Simulation summary

formula; case; method; remark; initial-state Ga 1s binding-energy shift (relative to its element's mean in the defect-free film) [eV]; initial-state Ga 1s binding-energy shift (relative to the same atom without the defect) [eV]
a-InGaO (In:Ga = 1:5); "Ga atom (bonded to 5 O; 3.10 Å from the defect) at an O vacancy with one H 3.0 Å away (charge -1; as H on metal; the missing O was bonded to 3 Ga; the metals nearest to the vacant site are Ga at 1.4 Å, Ga at 1.7 Å, Ga at 2.2 Å, Ga at 3.5 Å and Ga at 3.5 Å)"; DFT-r2SCAN; "not checked against measurements; a learned potential made the glass; metals trap two of the electrons, and in HSE06 such forms are almost never as stable as charge +1; includes a lasting rearrangement of the glass; without the cell's charged background, about 0.2 eV higher per unit of positive charge; with the core hole its sign may differ"; -0.06; 0.07
a-GaZnO (Ga:Zn = 5:1); "Ga atom (bonded to 4 O; to 5 O without the defect; 2.86 Å from the defect) at interstitial H (charge +1; as a hydroxyl; nearest metals Ga at 2.4 Å, Ga at 2.4 Å, Ga at 2.4 Å, Ga at 2.5 Å and Ga at 2.9 Å)"; DFT-r2SCAN; "not checked against measurements; a learned potential made the glass; without the cell's charged background, about 0.2 eV higher per unit of positive charge; with the core hole its sign may differ"; 0.43; 0.34
amorphous Ga2O3; "Ga atom (bonded to 5 O; 3.03 Å from the defect) at interstitial H (charge -1; as a hydroxyl; nearest metals Ga at 2.4 Å, Ga at 2.6 Å, Ga at 3.0 Å, Ga at 3.4 Å and Ga at 3.4 Å)"; DFT-r2SCAN; "not checked against measurements; a learned potential made the glass; metals trap two of the electrons; includes a lasting rearrangement of the glass; without the cell's charged background, about 0.2 eV higher per unit of positive charge; with the core hole its sign may differ"; -0.16; 0.12
a-InGaO (In:Ga = 1:1); "Ga atom (bonded to 5 O; to 4 O without the defect; 3.84 Å from the defect) at an O vacancy (charge +2; the missing O was bonded to 4 In; nearest metals In at 2.1 Å, In at 2.2 Å, In at 2.2 Å, In at 2.2 Å and Ga at 3.4 Å)"; DFT-r2SCAN; "not checked against measurements; a learned potential made the glass; without the cell's charged background, about 0.2 eV higher per unit of positive charge; with the core hole its sign may differ"; 0.22; 0.34
amorphous In-Ga-Zn oxide (In:Ga:Zn = 2:3:1); "Ga atom (bonded to 5 O; 3.88 Å from the defect) at an O vacancy holding one H (charge +1; as H on metal; the missing O was bonded to 2 In and 2 Ga; nearest metals Ga at 1.9 Å, Ga at 2.2 Å, In at 2.4 Å, In at 2.4 Å and Zn at 3.5 Å)"; DFT-r2SCAN; "not checked against measurements; a learned potential made the glass; without the cell's charged background, about 0.2 eV higher per unit of positive charge; with the core hole its sign may differ"; 0.11; 0.01
a-GaZnO (Ga:Zn = 2:1); "Ga atom (bonded to 4 O; 3.99 Å from the defect) at interstitial H (charge -1; as H on metal; nearest metals Ga at 1.6 Å, Zn at 1.8 Å, Ga at 3.0 Å, Ga at 3.1 Å and Ga at 3.2 Å)"; DFT-r2SCAN; "not checked against measurements; a learned potential made the glass; usually not the lowest form at this charge; includes a lasting rearrangement of the glass; without the cell's charged background, about 0.2 eV higher per unit of positive charge; with the core hole its sign may differ"; 0.16; 0.07
non-crystalline In–Ga–Zn oxide with [In]:[Ga]:[Zn] = 3:2:1; "Ga atom (bonded to 4 O; 3.36 Å from the defect) at an O vacancy with one H 2.8 Å away (charge -1; as H on metal; the missing O was bonded to 4 In; the metals nearest to the vacant site are In at 1.7 Å, In at 2.0 Å, In at 2.2 Å, In at 2.4 Å and Ga at 3.4 Å)"; DFT-r2SCAN; "not checked against measurements; a learned potential made the glass; it may ionize in a larger cell; metals trap two of the electrons, and in HSE06 such forms are almost never as stable as charge +1; without the cell's charged background, about 0.2 eV higher per unit of positive charge; with the core hole its sign may differ"; -0.10; -0.25
a-GaZnO (Ga:Zn = 1:2); "Ga atom (bonded to 4 O; 3.59 Å from the defect) at an O vacancy with one H 2.6 Å away (charge -1; as H on metal; the missing O was bonded to 4 Zn; the metals nearest to the vacant site are Zn at 1.5 Å, Zn at 1.6 Å, Zn at 1.8 Å, Zn at 2.1 Å and Zn at 3.5 Å)"; DFT-r2SCAN; "not checked against measurements; a learned potential made the glass; metals trap two of the electrons, and in HSE06 such forms are almost never as stable as charge +1; without the cell's charged background, about 0.2 eV higher per unit of positive charge; with the core hole its sign may differ"; -0.05; -0.06
non-crystalline In–Ga–Zn oxide with [In]:[Ga]:[Zn] = 1:4:1; "Ga atom (with a share of the trapped electrons; neighbours O at 1.91, 1.93, 1.93 and 2.32 Å; nearest metal Ga at 2.59 Å; 1.78 Å from the defect) at an O vacancy (charge 0; the missing O was bonded to 3 Ga and 1 Zn; nearest metals Ga at 1.4 Å, Ga at 1.8 Å, Ga at 2.4 Å, Zn at 2.5 Å and Ga at 3.7 Å)"; DFT-r2SCAN; "not checked against measurements; a learned potential made the glass; with the core hole its sign may differ"; -0.26; 0.15
a-InGaO (In:Ga = 1:2); "Ga atom (bonded to 4 O; 3.92 Å from the defect) at interstitial H (charge -1; as H on metal; nearest metals Ga at 1.7 Å, Ga at 1.9 Å, In at 3.3 Å, Ga at 3.4 Å and Ga at 3.4 Å)"; DFT-r2SCAN; "not checked against measurements; a learned potential made the glass; usually not the lowest form at this charge; without the cell's charged background, about 0.2 eV higher per unit of positive charge; with the core hole its sign may differ"; 0.37; 0.02
a-GaZnO (Ga:Zn = 1:1); "Ga atom (bonded to 4 O; 3.59 Å from the defect) at an O vacancy (charge 0; the missing O was bonded to 2 Ga and 1 Zn; nearest metals Ga at 1.6 Å, Zn at 1.7 Å, Ga at 2.8 Å, Zn at 3.0 Å and Ga at 3.2 Å)"; DFT-r2SCAN; "not checked against measurements; a learned potential made the glass; with the core hole its sign may differ"; 0.58; -0.11
non-crystalline In–Ga–Zn oxide with [In]:[Ga]:[Zn] = 10:1:1; "Ga atom (bonded to 4 O; 2.31 Å from the defect) at interstitial H (charge -1; as H on metal; nearest metals In at 1.9 Å, In at 2.1 Å, Ga at 2.3 Å, Ga at 2.6 Å and In at 2.8 Å)"; DFT-r2SCAN; "not checked against measurements; a learned potential made the glass; usually not the lowest form at this charge; without the cell's charged background, about 0.2 eV higher per unit of positive charge; with the core hole its sign may differ"; -0.07; 0.01
non-crystalline InGaZnO4; "Ga atom (with a share of the trapped electrons; neighbours O at 1.85, 1.87 and 1.91 Å; nearest metal In at 2.68 Å; 3.06 Å from the defect) at an O vacancy holding one H (charge -1; as H on metal; the missing O was bonded to 1 In, 2 Ga and 1 Zn; nearest metals Zn at 1.9 Å, Ga at 1.9 Å, In at 2.5 Å, Ga at 2.9 Å and Ga at 3.1 Å)"; DFT-r2SCAN; "not checked against measurements; a learned potential made the glass; it may ionize in a larger cell; metals trap two of the electrons, and in HSE06 such forms are almost never as stable as charge +1; includes a lasting rearrangement of the glass; without the cell's charged background, about 0.2 eV higher per unit of positive charge; with the core hole its sign may differ"; -0.21; -0.36
non-crystalline In–Ga–Zn oxide with [In]:[Ga]:[Zn] = 1:3:6; "Ga atom (bonded to 5 O; 3.55 Å from the defect) at interstitial H (charge -1; as H on metal; nearest metals Zn at 1.6 Å, In at 2.2 Å, Zn at 2.6 Å, Ga at 2.7 Å and Ga at 3.1 Å)"; DFT-r2SCAN; "not checked against measurements; a learned potential made the glass; usually not the lowest form at this charge; includes a lasting rearrangement of the glass; without the cell's charged background, about 0.2 eV higher per unit of positive charge; with the core hole its sign may differ"; -0.04; 0.03
amorphous In-Ga oxide (In:Ga = 2:1); "Ga atom (bonded to 5 O; 3.13 Å from the defect) at interstitial H (charge +1; as a hydroxyl; nearest metals Ga at 2.5 Å, In at 2.7 Å, In at 2.8 Å, Ga at 3.1 Å and In at 3.1 Å)"; DFT-r2SCAN; "not checked against measurements; a learned potential made the glass; includes a lasting rearrangement of the glass; without the cell's charged background, about 0.2 eV higher per unit of positive charge; with the core hole its sign may differ"; 0.05; -0.11
non-crystalline In–Ga–Zn oxide with [In]:[Ga]:[Zn] = 1:2:1; "Ga atom (bonded to 5 O; 2.92 Å from the defect) at an O vacancy with one H 2.3 Å away (charge -1; as H on metal; the missing O was bonded to 1 In, 2 Ga and 1 Zn; the metals nearest to the vacant site are Ga at 1.6 Å, In at 1.7 Å, Ga at 2.5 Å, Zn at 2.6 Å and In at 3.7 Å)"; DFT-r2SCAN; "not checked against measurements; a learned potential made the glass; metals trap two of the electrons, and in HSE06 such forms are almost never as stable as charge +1; without the cell's charged background, about 0.2 eV higher per unit of positive charge; with the core hole its sign may differ"; -0.24; -0.09